First-principles data

1. MnS2 (Pa-3): PBEsol volume per atom 13.4 Å3/atom
2. PdAuCuSn₂ (#156): PET-OMAD-S (machine-learned potential) volume per atom 18.6 Å3/atom